Mg₅Ni₂Sc₄ (No. 10)
functional: DFT-r2SCAN
bulk modulus: 52 GPa